DFT results

crystal	symmetry	functional	theoretical lowest direct band-gap energy E_dir [eV]
CH₃PbNO	Pnma	rVV10	2.998